First-principles data

The (10-10) surface of ZrAuIn [P-62m] (6.2 Å film) was studied in BEEF-vdW, where its average DOS within approximately ±0.2 eV of the Fermi level equals 1.092 states/eV per atom.

Neutral Vac_Se (next to 1 Ga and 2 In) in a sheet of InGa3Se3S (supercell of 32 atoms) was studied in rVV10 (remark: doubtful), where its ionization potential equals 5.56 eV.

tetragonal Ta5Nb2 [I4/mmm] was studied in r²SCAN, where its calculated band gap Eg equals 0.00 eV.

Within HSE06, neutral Cd_Zn in monoclinic MgCdZnO3 [C2/m] (supercell of 36 atoms) is found to have an average outward displacement of the defect's nearest neighbors of 0.094 Å and a maximum atomic displacement in the host lattice of 0.122 Å.

Within SOGGA11, neutral Se_i in tetragonal Be2Zn3SSe4 [I-4m2] (supercell of 50 atoms) is found to have a calculated width of the largest electronic gap close to EF of 1.915 eV and a calculated ε(lowest unoccupied) − ε(highest occupied) of 1.915 eV.

Within r²SCAN, tetragonal Hf4CN [I4_1md] is found to have a unit cell dimension a of 7.587 Å, a lattice parameter c of 6.595 Å, a crystallographic density Dx of 12.95 g/cm^3, an average nearest-neighbor distance of 2.243 Å and a min. internuclear distance of 2.228 Å.

Within PBEsol, Ag_Cu (next to 6 Cu and 6 Ni) in rhombohedral Ru2Ni3Cu2 [R3m] (25% Ag doping) (remark: doubtful) is found to have a total magnetic moment per cell of 1.988 μB.

Within r²SCAN, tetragonal YbFe4Ge2(100) [P4_2/mnm] (3.5-Å-thick slab) is found to have a work function φ of 4.32 eV.

Mo_Zr (next to 3 N) in rhombohedral Zr3CN [R3m] (site fraction 1/21) was studied in PBEsol, where its average DOS within approximately ±0.4 eV of the Fermi level equals 0.547 states/eV per atom.

Within r²SCAN, tetragonal EuAgSeF [P4/nmm] is found to have a total magnetic moment per atom of 1.75 μ_B/atom.

The (010) surface of CdTe [Pbca] (4.6 Å film) was studied in PBEsol, where its E_surf equals 0.18 J m-2.

Within HSE06, monoclinic MgHgSe2(010) [Cm] (6.4-Å-thick slab) is found to have an E_surf of 0.34 J m-2.

Neutral Vac_Te (5-fold site) in triclinic scandium sesquitelluride (Sc2Te3) [P-1] (supercell of 30 atoms) was studied in r²SCAN (remark: doubtful: the moment doesn't fit the electron count, so bands are partly filled on this k-mesh), where its total magnetic moment per cell equals 1.167 μB and its highest spin moment of any atom equals 0.152 μB.

Neutral Vac_Sb (next to 2 Sn and 2 Zn) in orthorhombic ZnGaSnSb3 [Imm2] (30-atom simulation cell, with respect to the elemental phases) was studied in AM05 (remark: doubtful: it includes the strain energy of another functional's geometry), where its formation enthalpy equals 1.07 eV.

rhombohedral MgBe2Zn2S5 [R3m] was studied in PBEsol (remark: doubtful), where its average electron effective mass equals 0.43 m0.

Neutral Vac_Pd (3-fold site) in trigonal Sr3Pd4Bi2Sb2 [P-3m1] (44-atom simulation cell, with respect to the elemental phases) was studied in r²SCAN (remark: doubtful: it includes the strain energy of another functional's geometry), where its formation enthalpy equals 0.93 eV.